Simulation summary

## beta-Si3N4 in P63/m, S on N's site, charge +1, on the N site with 3 Si at 1.73 Å
r²SCAN results
remark: such values missed their lab check
mean initial-state N 1s binding energy shift of 5 atoms at 2.9 Å from the defect centre, relative to the pristine crystal: 0.66 eV
mean initial-state N 1s binding energy shift of 6 atoms at 3.0 Å from the defect centre, relative to the pristine crystal: 0.67 eV

## w-AlN, complex formed by Ge replacing Al and a N self-interstitial, net charge -2 e
r²SCAN results
remark: such values missed their lab check
initial-state chemical shift of the nitrogen 1s binding energy for one atom 3.6 Å from the centre of the defect, referenced to the perfect lattice: -0.51 eV
mean initial-state N 1s binding energy shift of 2 atoms at 4.4 Å from the defect centre, relative to the pristine crystal: -1.58 eV
initial-state chemical shift of the nitrogen 1s binding energy for one atom 5.0 Å from the centre of the defect, referenced to the perfect lattice: -1.52 eV

## wurtzite GaN in No. 186, complex formed by B replacing Ga and F replacing N, net charge 0 e
r²SCAN results
remark: such values missed their lab check
mean initial-state N 1s binding energy shift of 3 atoms at 1.9 Å from the defect centre, relative to the pristine crystal: 0.12 eV
initial-state chemical shift of the nitrogen 1s binding energy for one atom 3.7 Å from the centre of the defect, referenced to the perfect lattice: -0.21 eV

## sinoite (Si2N2O), complex formed by a vacancy on the O sublattice and a vacancy on the Si sublattice, net charge -2 e
r²SCAN results
remark: such values missed their lab check
initial-state N 1s core-level binding energy shift relative to the pristine crystal for an atom 3.5 Å from the defect center (higher value of 2 inequivalent site types at that distance): 0.44 eV

## h-BN in P63/mmc, interstitial H next to interstitial H, at the measured lattice, charge 0
r²SCAN results
remark: such values missed their lab check
mean initial-state N 1s binding energy shift of 2 atoms at 2.4 Å from the defect centre, relative to the pristine crystal: 0.01 eV
mean initial-state N 1s binding energy shift of 4 atoms at 2.5 Å from the defect centre, relative to the pristine crystal: -0.03 eV